Simulation summary

zinc-blende SiGe in F-43m, interstitial C, an ordered alloy, net spin 1 μB at charge +1 and 0 μB at charge 0 by DD-r2SCAN => total mass-weighted distortion ΔQ (+1/0) 1.12 amu^½ Å, largest shift in atomic position between the relaxed +1 and 0 charge states 0.05 angstrom
interstitial H near the interface of HfO2/SiO2 on Si(110), 1.7 Å into the amorphous SiO2 from interface 4, the lower (110) face of Si against SiO2, bonded to 1 O at charge +1, bonded to 2 Hf at charge -1 by HSE06 (remark: one site in one model; a metastable level; the H stays a proton, with its electrons on the stack's own atoms; a charge may be bound only by the small cell; its depth differs with its charge; this method missed its lab check; includes rebonding) => mass-weighted distortion ΔQ (0/-1) 10.5 amu^½ Å
GaInO<sub>4</sub>Zn in No. 10, P<sub>O</sub> defect, ordered-cation cell, O site, neighbours 2 Ga + 2 Zn, d<sub>avg</sub> = 2.03 Å, M = 0 μB (q = +1), M = 1 μB (q = 0), metastable at q = +1 by DD-r2SCAN (remark: one charge is never the lowest (negative U)) => total mass-weighted distortion ΔQ (+1/0) 8.20 amu^½ Å, largest shift in atomic position between the relaxed +1 and 0 charge states 0.68 angstrom
monoclinic HfO<sub>2</sub>, F<sub>i</sub> defect, spin magnetic moments of 1 and 0 μB in charge states 0 and -1, respectively, metastable in charge state -1 by HSE06 => total mass-weighted distortion ΔQ (0/-1) 4.14 amu^½ Å, largest shift in atomic position between the relaxed 0 and -1 charge states 0.33 angstrom
quartz (O<sub>2</sub>Si) in No. 154, Se<sub>O</sub> defect, spin magnetic moments of 2 and 1 μB in charge states +2 and +1, respectively, metastable in charge state +1 by HSE06 (remark: the spin is unsure) => total mass-weighted distortion ΔQ (+2/+1) 3.20 amu^½ Å, largest shift in atomic position between the relaxed +2 and +1 charge states 0.29 angstrom
alpha-Al2O3 in R-3c, vacancy of O, net spin 0 μB at charge +2 and 1 μB at charge +1 by DD-r2SCAN => total mass-weighted distortion ΔQ (+2/+1) 1.81 amu^½ Å, largest shift in atomic position between the relaxed +2 and +1 charge states 0.18 angstrom
monoclinic ZrO2 in P21/c, S on O's site, on the O site with 3 Zr neighbours at a mean 2.09 Å, net spin 1 μB at charge +5 and 0 μB at charge +4, in a metastable form at charge +4 by HISS (remark: it has rearranged away from the named sites; one charge is never the lowest (negative U); an unsure charge correction) => total mass-weighted distortion ΔQ (+5/+4) 2.38 amu^½ Å, largest shift in atomic position between the relaxed +5 and +4 charge states 0.15 angstrom
alpha-GaN, Au<sub>Ga</sub> defect, net spin moment: 1 μB for charge -1, 0 μB for charge -2 by r²SCAN => total mass-weighted distortion ΔQ (-1/-2) 1.53 amu^½ Å, largest shift in atomic position between the relaxed -1 and -2 charge states 0.08 angstrom
regular Si-Si bond near the interface of SiO2 on Si(001) under 1.5% biaxial tension, Si side of interface 1, 1.5 Å in, 1×O + 3×Si bonding by HSE06 (remark: one site in one model; one charge is only metastable; this method missed its lab check; includes rebonding) => mass-weighted distortion ΔQ (+2/0) 6.8 amu^½ Å
Si vacancy close to the SiO<sub>2</sub>/strained Si<sub>0.75</sub>Ge<sub>0.25</sub>(001) interface (in-plane lattice constant of Si), 3.3 Å into Si<sub>0.75</sub>Ge<sub>0.25</sub> from interface no. 2, site having 1 Ge and 3 Si atoms as bonding partners by HSE06 (remark: one site in one model; one charge is only metastable; the defect moves or rebonds away from this site; a nearby site is lower; a lower state of another sort isn't counted; not converged with the cell's size; this method missed its lab check; includes rebonding) => mass-weighted distortion ΔQ (+2/0) 21.1 amu^½ Å
w-AlN, v<sub>N</sub> defect, net spin moment: 1 μB for charge 0, 0 μB for charge -1 by r²SCAN (remark: the spin is unsure) => total mass-weighted distortion ΔQ (0/-1) 1.48 amu^½ Å, largest shift in atomic position between the relaxed 0 and -1 charge states 0.11 angstrom
diamond cubic Si, nearest-neighbor H<sub>i</sub>–Ag<sub>Si</sub> pair, net spin moment: 2 μB for charge 0, 1 μB for charge -1 by r²SCAN (remark: the spin is unsure) => total mass-weighted distortion ΔQ (0/-1) 2.12 amu^½ Å, largest shift in atomic position between the relaxed 0 and -1 charge states 0.14 angstrom
beta-Si3N4 in P63/m, Y on Si's site, net spin 1 μB at charge -2 and 0 μB at charge -3, in a metastable form at charge -2 by DD-r2SCAN (remark: one charge is never the lowest (negative U)) => total mass-weighted distortion ΔQ (-2/-3) 4.00 amu^½ Å, largest shift in atomic position between the relaxed -2 and -3 charge states 0.56 angstrom
4H-CSi in No. 186, Pt<sub>Si</sub> defect, Si(h) site, total magnetization 0 μ_B (q = +2) and 1 μ_B (q = +1) by HSE06 => total mass-weighted distortion ΔQ (+2/+1) 0.85 amu^½ Å, largest shift in atomic position between the relaxed +2 and +1 charge states 0.09 angstrom
near-interfacial H_i defect in an a-HfO<sub>2</sub>/a-SiO<sub>2</sub> stack, z = 0.7 Å into a-SiO<sub>2</sub> (z = 0 at interface 2), nearest bonded atoms 1 O at q = +1 and 1 Hf at q = -1 by HSE06 (remark: one site in one model; its depth differs with its charge; this method missed its lab check; includes rebonding) => mass-weighted distortion ΔQ (+1/-1) 14.9 amu^½ Å
interface-adjacent O interstitial in the Al<sub>2</sub>O<sub>3</sub>/GaN(0001) heterostructure, 3.1 Å into the amorphous Al2O3 from interface 1, the Ga face, (0001), of GaN against Al2O3, bonded to 2 Al + 1 O at charge 0, bonded to 3 Al at charge -2 by HSE06 (remark: one site in one model; this method missed its lab check; includes rebonding) => mass-weighted distortion ΔQ (0/-2) 10.4 amu^½ Å
hexagonal La<sub>2</sub>O<sub>3</sub> in No. 164, v<sub>O</sub> defect, O site, CN = 4 (La), d<sub>avg</sub> = 2.39 Å, M = 0 μB (q = +2), 1 μB (q = +1), metastable at q = +1 by HSE06 => total mass-weighted distortion ΔQ (+2/+1) 3.74 amu^½ Å, largest shift in atomic position between the relaxed +2 and +1 charge states 0.21 angstrom
near-interfacial H_i defect in an a-HfO<sub>2</sub>/a-InGaZn<sub>4</sub>O<sub>7</sub> stack, z = 5.8 Å into a-InGaZn<sub>4</sub>O<sub>7</sub> (z = 0 at interface 1), nearest bonded atoms 1 O at q = +1 and 1 In at q = -1 by HSE06 (remark: one site in one model; one charge is only metastable; the glass itself may hold the carrier; this method missed its lab check; includes rebonding) => mass-weighted distortion ΔQ (+1/-1) 9.3 amu^½ Å
wurtzite OZn in No. 186, Pd<sub>Zn</sub> defect, net spin moment: 2 μB for charge +2, 3 μB for charge +1 by DD-r2SCAN => total mass-weighted distortion ΔQ (+2/+1) 7.14 amu^½ Å, largest shift in atomic position between the relaxed +2 and +1 charge states 0.89 angstrom
an O vacancy near the interface of amorphous Al2O3 on amorphous InGaZnO4, 5.1 Å into the amorphous Al2O3 from interface 2, at a site bonded to 3 Al by HSE06 (remark: one site in one model; one charge is only metastable; includes a wider rearrangement of the stack; not converged with the cell's size; a lower structure may be missing; this method missed its lab check; includes rebonding) => mass-weighted distortion ΔQ (+2/0) 18.8 amu^½ Å
diamond-cubic Ge in Fd-3m, Fe on Ge's site, net spin 5 μB at charge -1 and 4 μB at charge -2 by r²SCAN (remark: one charge would lose its carrier to a band) => total mass-weighted distortion ΔQ (-1/-2) 1.08 amu^½ Å, largest shift in atomic position between the relaxed -1 and -2 charge states 0.04 angstrom
O vacancy near the interface of Hf<sub>0.5</sub>Zr<sub>0.5</sub>O<sub>2</sub>/SiO<sub>2</sub> on Si(001), 1.8 Å into the amorphous Hf0.5Zr0.5O2 from interface 3, the second interface of SiO2 with Hf0.5Zr0.5O2, at a site bonded to 1 Hf + 1 Si by HSE06 (remark: one site in one model; one charge is only metastable; not converged with the cell's size; this method missed its lab check; includes rebonding) => mass-weighted distortion ΔQ (+1/0) 13.3 amu^½ Å
near-interfacial H_i defect in an a-Al<sub>2</sub>O<sub>3</sub>/a-InGaZn<sub>4</sub>O<sub>7</sub> stack, amorphous InGaZn<sub>4</sub>O<sub>7</sub> layer, 2.1 Å away from interface 2, bonded to 1 oxygen atom(s) when the charge is +1 and 1 when it is -1 by HSE06 (remark: one site in one model; one charge is only metastable; the glass itself may hold the carrier; includes a wider rearrangement of the stack; the H stays a proton, with its electrons on the stack's own atoms; not converged with the cell's size; its depth differs with its charge; this method missed its lab check; includes rebonding) => mass-weighted distortion ΔQ (+1/-1) 17.2 amu^½ Å
β-Ga<sub>2</sub>O<sub>3</sub>, v<sub>Ga</sub> defect, Ga site with 4 O ligands, mean bond length 1.84 Å, net spin moment 3 μB when the charge is +2 and 2 μB when it is +1 by HISS (remark: the same atoms are lower as another defect; the spin is unsure) => total mass-weighted distortion ΔQ (+2/+1) 3.07 amu^½ Å, largest shift in atomic position between the relaxed +2 and +1 charge states 0.27 angstrom